Calculated properties

A dilute In solute in MnP-type iridium monosilicide was studied in DFT (r2SCAN), where its solution energy of In on the Si site equals 0.67 eV, its solution energy of In on the Si site at saturation equals 0.87 eV, its ΔV per In-for-Si substitution equals 7.3 Å^3 and its solute–vacancy binding energy of In substituting for Si equals 0.55 eV.